Calculated properties

Calculations on tricarbonyl(trimethylenemethane)ruthenium adsorbed on bare W(110) (1.13 nm² cell) with r2SCAN+rVV10 (remark: the adsorbed molecule has a nearly broken bond) yield a shortest distance from the molecule's C to the surface's W of 2.08 Å, a shortest distance from the molecule's O to the surface's W of 2.01 Å, a shortest distance from the molecule's H to the surface's W of 2.01 Å, an elongation of the molecule's most stretched Ru-C bond on adsorption of 74 % and a net Bader charge of the adsorbed molecule of -3.31 e.